Ti3Nb2Ge3 [P63/mcm], interstitial He
functional: r²SCAN
binding energy of one added He atom: -1.92 eV
volume that one added He atom takes up: 4.0 Å³
change of the cell's net moment with one He atom added: 0.69 μB

Zr3Ti2Si3 [P63/mcm], He_i center
functional: r²SCAN
binding energy of one added He atom: -2.37 eV
volume that one added He atom takes up: 5.1 Å³
change of the cell's net moment with one He atom added: 0.00 μB

Zr4Al3 [P6/mmm], He_i center
functional: r²SCAN
binding energy of one added He atom: -2.69 eV
volume that one added He atom takes up: 5.7 Å³
change of the cell's net moment with one He atom added: 0.06 μB

YCu4Al8 [I4/mmm], He_i center
functional: r²SCAN
binding energy of one added He atom: -3.05 eV
volume that one added He atom takes up: 11.5 Å³
change of the cell's net moment with one He atom added: 0.00 μB

Ta2RuPtSn2 [P-4m2], He_i center
functional: r²SCAN
binding energy of one added He atom: -1.17 eV
volume that one added He atom takes up: 2.6 Å³
change of the cell's net moment with one He atom added: 0.00 μB

TaSn2 [Fddd], He_i center
functional: r²SCAN
binding energy of one added He atom: -1.65 eV
volume that one added He atom takes up: 10.2 Å³
change of the cell's net moment with one He atom added: 0.00 μB

Zr3Nb2Si3 [P63/mcm], interstitial He
functional: r²SCAN
binding energy of one added He atom: -2.24 eV
volume that one added He atom takes up: 4.5 Å³
change of the cell's net moment with one He atom added: 0.00 μB

LaAl4C3N [Cm], He_i center
functional: r²SCAN
binding energy of one added He atom: -1.85 eV
volume that one added He atom takes up: 3.5 Å³
change of the cell's net moment with one He atom added: 0.00 μB

Ti5(CN2)N5 [Pmmm], He_i center
functional: r²SCAN
binding energy of one added He atom: -0.12 eV
volume that one added He atom takes up: 0.4 Å³
change of the cell's net moment with one He atom added: -0.01 μB

YNbSi [P4/nmm], He_i center
functional: r²SCAN
binding energy of one added He atom: -1.31 eV
volume that one added He atom takes up: 4.1 Å³
change of the cell's net moment with one He atom added: -1.06 μB

Ti5N6 [C2/m], interstitial He
functional: r²SCAN
binding energy of one added He atom: -1.08 eV
volume that one added He atom takes up: 2.3 Å³
change of the cell's net moment with one He atom added: 0.00 μB

ZrTiC [F-43m], He_i center
functional: r²SCAN
binding energy of one added He atom: -1.75 eV
volume that one added He atom takes up: 2.7 Å³
change of the cell's net moment with one He atom added: 0.00 μB

CeTaC2 [Pnma], He_i center
functional: r²SCAN
binding energy of one added He atom: -2.26 eV
volume that one added He atom takes up: 5.7 Å³
change of the cell's net moment with one He atom added: 0.00 μB

CaMgSi2O6 [P-1], He_i center
functional: r²SCAN
binding energy of one added He atom: -0.63 eV
volume that one added He atom takes up: 2.3 Å³
change of the cell's net moment with one He atom added: 0.00 μB

β-ZrSi, He_i center
functional: r²SCAN
binding energy of one added He atom: -3.60 eV
volume that one added He atom takes up: 6.8 Å³
change of the cell's net moment with one He atom added: 0.00 μB

akimotoite (MgSiO3) [R-3], interstitial He
functional: r²SCAN
binding energy of one added He atom: -1.78 eV
volume that one added He atom takes up: 2.8 Å³
change of the cell's net moment with one He atom added: 0.00 μB